With DFT (PBE), we obtain for Pt2MnGa [I4/mmm] an E_f of -0.49 eV per atom.
Calculations on Ba2ZrO3(TeO3) [R3] with hybrid DFT (HSE06) yield an E_f of -2.52 eV per atom.
Calculations on Cs2SnAs2 [Ibam] with HSEsol yield an E_f of -0.52 eV per atom.
With r²SCAN+rVV10, we obtain for Mn2CrHf2N5 [P1] an E_f of -1.28 eV per atom.
Calculations on Cu2ZnO4 [I41/a] with DFT (r2SCAN) yield an E_f of -0.86 eV per atom.
Calculations on ordered Hf0.5Ti0.5F4 [C2/c] with r²SCAN+rVV10 yield an E_f of -3.83 eV per atom.
Calculations on ZrPt2Zn [Fm-3m] with DFT (PBE) yield an E_f of -0.83 eV per atom.
Calculations on BaAuSn [P63/mmc] with DFT (r2SCAN) yield an E_f of -0.77 eV per atom.
Calculations on LiRu2Si [Fm-3m] with DFT (PBE) yield an E_f of -0.33 eV per atom.
Calculations on copper chromium diselenide [R3m] with r²SCAN+rVV10 yield an E_f of -0.58 eV per atom.
With r²SCAN+rVV10, we obtain for OsS2Br6 [C2/c] an E_f of -0.13 eV per atom.
Calculations on LiOH·H2O [C2/m] with optB86b-vdW yield an E_f of -1.35 eV per atom. Measurements on it find a formation enthalpy of -188.77 kcal/mol for LiOH(H2O) (single crystal, 298 K).
With DFT (r2SCAN), we obtain for GdMg5Pt2 [Immm] an E_f of -0.63 eV per atom.
With r²SCAN+rVV10, we obtain for CsNb4Cl11 [Pmma] an E_f of -1.75 eV per atom.
Calculations on Na3Bi3O8 [Pm] with r²SCAN+D3 yield an E_f of -1.38 eV per atom.
With DFT (r2SCAN), we obtain for Rb2NaGaF6 [Fm-3m] an E_f of -3.09 eV per atom.